DFT results

Within r2SCAN meta-GGA, omeiite (OsAs2) (space group Pnnm) is found to have a mass density of 11.02 g/cm³, an energy above the lowest-energy combination of other phases of -186 meV/atom and an energy of cohesion of 4.87 eV atom⁻¹. As measured, it has a density of 11.19 g/cm³ (marcasite, from X-ray cell).

Within GGA-PBEsol, Ti2Os3Si (space group Cmmm) is found to have a shear modulus G of 152 GPa and a Young's modulus of elasticity of 387 GPa.

The (01-15) face of magnesium tin telluride Mg2Sn5Te8 (space group P-3m1) was studied in GGA-PBEsol, where its surface energy σ equals 0.20 J/m².

Ag2 Ge13 O24 (space group P21/c) was studied in GGA-PBEsol, where its calculated bandgap energy equals 0.00 eV.

The (0001) face of strontium tantalum nitride SrTa2N2 (space group R-3m) was studied in r2SCAN meta-GGA, where its surface energy σ equals 1.00 J/m².

The (10-13) surface of AcO (space group P-3m1) was studied in r2SCAN+rVV10, where its work function equals 2.62 eV.

the calcium lanthanum zirconium oxide CaLa2ZrO6 (space group Ibca) was studied in r2SCAN meta-GGA, where its shear modulus G equals 51 GPa and its Young's modulus of elasticity equals 135 GPa.

Ir3Sn7 (space group Im-3m) was studied in r2SCAN, harmonic, where its lowest Γ-point optical phonon frequency (r2SCAN, negative if imaginary) equals 58 cm⁻¹, its largest vibrational wavenumber at the Brillouin-zone centre (r2SCAN, LO shift omitted) equals 229 cm⁻¹, its lowest phonon frequency at cell-doubling wave vectors from r2SCAN (negative values denote imaginary modes) equals 56 cm⁻¹, its r²SCAN minimum phonon frequency (negative if imaginary, otherwise set to 0) equals 0 cm⁻¹, its ω_max (r2SCAN) equals 229 cm⁻¹ and its r²SCAN mean phonon frequency equals 129 cm⁻¹.

Within r2SCAN meta-GGA, Cs2 Pd1 S12 Si5 (space group I4/mcm) is found to have a B0 of 12 GPa.

YI (space group P4/nmm) was studied in r2SCAN+rVV10, where its magnetic moment equals 0.00 μ_B/atom.

Fe3NiAl4 intermetallic (space group P4/mmm) was studied in r2SCAN meta-GGA, where its cell volume per atom equals 12.2 A^3/atom.

Maddrell's salt (sodium metaphosphate) was studied in r2SCAN meta-GGA, where its B0 equals 48 GPa.

a N1 Si1 Ta3(130) slab (space group Cmcm) was studied in r2SCAN meta-GGA, where its surface energy σ equals 1.57 J/m².

strontium gallate (space group Fd-3m) was studied in r2SCAN meta-GGA, where its calculated Eg^dir equals 3.11 eV.

Within r2SCAN meta-GGA, alpha-cristobalite SiO2 (space group P41212) is found to have a shear modulus G of 43 GPa and a Young's modulus of elasticity of 65 GPa. When it is measured, the shear modulus is 39.1 GPa (α-cristobalite, 298 K, isotropic average) and the Young's modulus is 65 GPa (low cristobalite, 296 K).

Within r2SCAN meta-GGA, the magnesium boride Mg3B4 (space group Immm) is found to have a cell volume per atom of 11.0 A^3/atom.

a H1 O5 Se1 Sm1(1-10) slab (space group P-1) was studied in r2SCAN+rVV10, where its surface energy σ equals 0.49 J/m².

the lanthanum rhenium oxide La4Re6O19 (space group I23) was studied in r2SCAN+rVV10, where its mass density equals 8.97 g/cm³, its energy above the lowest-energy combination of other phases equals -8 meV/atom, its energy of cohesion equals 6.62 eV atom⁻¹ and its D(EF) equals 0.09 per eV per atom.

Within r2SCAN meta-GGA, the copper tantalum sulfide CuTa3S6 (space group P6322) is found to have a magnetic moment of 0.00 μ_B/atom.

Within HSE06 with spin-orbit coupling where it matters, at 300 K, arsenic selenide (space group P21/c) (carriers: holes) is found to have a density of states effective mass of holes calculated with the HSE06 hybrid functional of 1.49 m_e.

the lead magnesium oxide PbMg2O4 (space group P4122) was studied in r2SCAN meta-GGA, where its B0 equals 130 GPa.

Within r2SCAN meta-GGA, the (11-2) face of nickel scandium oxide NiScO3 (space group P21/c) is found to have a surface energy σ of 1.42 J/m².

TaGaAl2 intermetallic (space group I4/mmm) was studied in r2SCAN meta-GGA, where its calculated bandgap energy equals 0.00 eV.

a rock-salt magnesium sulphide(100) slab was studied in r2SCAN meta-GGA, where its surface energy σ equals 0.49 J/m².